DFT results

Task: estimate the PBEsol on HSE06 geometries result for Ga_In-Zn_In in bixbyite In2O3 (space group Ia-3) (charge 0, spin 1/2, on the In site with 6 O at a mean 2.18 Å and the In site with 6 O at a mean 2.19 Å, about C1 symmetry, nucleus: In with 6 O at 2.13 to 2.27 Å, 4.83 Å from the atom with the most spin) (remark: a lower, rearranged state exists).
Answer: local spin population from Voronoi analysis 0.002 electrons

Q: What does DFT-PBEsol give for a single Rh adatom on Rh(111) with a quarter monolayer of S (remark: not checked against measurements; the search for paths was incomplete; the added element's arrangement is assumed)?
A: The minimum activation energy for surface diffusion by hopping is 0.592 eV.

Task: estimate the r2SCAN+rVV10 result for polar orthorhombic (Pca21) ZrO2 with Sn on 6.25% of the cation sites ((001) film biaxially strained by -2%, one Zr30Sn2O64 SQS, P reversal in 32 f.u., lowest path found, path unconstrained).
Answer: volume per cation at the transition state 32.99 Å³ and theoretical band-gap energy (at the transition state) 4.35 eV

Task: estimate the LAK on r2SCAN geometries result for an O atom (bonded to 1 In and 2 Ga; 3.40 Å from the defect) at an O vacancy with one H 3.6 Å away (charge -1; as H on metal; the missing O was bonded to 1 In and 2 Ga; the metals nearest to the vacant site are In at 1.5 Å, Ga at 1.7 Å, In at 2.5 Å, Ga at 3.0 Å and Ga at 3.3 Å) in amorphous indium gallium oxide with an atomic In:Ga ratio of 1:2 (remark: such values missed their lab check; a learned potential made the glass; metals trap two of the electrons, and in HSE06 such forms are almost never as stable as charge +1).
Answer: ¹⁷O C_Q 5.59 MHz

Q: What does LAK with a full core hole on r2SCAN geometries give for an O atom (neighbours Zn at 1.95 Å (which has 4 O), Ga at 2.02 Å (4 O), Zn at 2.05 Å (4 O), Zn at 2.12 Å (4 O); 3.97 Å from the defect) at an O vacancy (charge +2; the missing O was bonded to 3 Ga; nearest metals Ga at 2.5 Å, Ga at 3.3 Å, Zn at 3.3 Å, Zn at 3.4 Å and Ga at 3.5 Å) in amorphous Ga-Zn oxide (Ga:Zn = 2:1) (remark: such values missed their lab check; a learned potential made the glass; includes a lasting rearrangement of the glass)?
A: The O K-edge XAS onset shift vs. the same atom in the defect-free structure is -0.26 eV and the ΔE_centroid (O K-edge XAS, relative to the same atom without the defect) is -0.30 eV.

Task: estimate the r2SCAN+rVV10 result for a free-standing (100) slab of polar orthorhombic (Pca21) ZrO2 with 6 cation layers (c is the polar axis, 1×2 in-plane supercell, bare, 1 Ge on Zr sites per 51 Å² cell, in the outermost cation layer) (remark: not checked against measurements).
Answer: average change in bond vectors upon doping, cation layer 1 counted from the surface near the dopants 0.22 angstrom, average change in bond vectors upon doping, cation layer 2 counted from the surface near the dopants 0.15 angstrom, average change in bond vectors upon doping, cation layer 3 counted from the surface near the dopants 0.04 angstrom, average change in bond vectors upon doping, cation layer 4 counted from the surface near the dopants 0.02 angstrom, average change in bond vectors upon doping, cation layer 5 counted from the surface near the dopants 0.01 angstrom and average change in bond vectors upon doping, cation layer 6 counted from the surface near the dopants 0.01 angstrom

Task: estimate the r2SCAN-D4//ωB97X-D3(BJ) result for the gas-phase insertion Pt(MeCp)(CH3)3 + SiF2 → Pt(SiF2CH3)(MeCp)(CH3)2 (remark: the same calculation in ωB97M-V missed its lab check on transition metals' reaction enthalpies).
Answer: enthalpy of reaction at 298 K -304.3 kJ/mol

Q: What does r2SCAN+rVV10//rev-vdW-DF2 give for the reaction Zr(MeCp)* + H* → Zr* + MeCpH* on Si-terminated ZrSi2(021) (axes c < a < b) (MeCpH: 1-methylcyclopentadiene) (remark: the same calculation in rev-vdW-DF2 missed its lab check; the path's real top is probably higher; only an estimate, as no saddle converged)?
A: The E_TS − E_IS, with the reactants adsorbed separately as the initial state is 3.29 eV.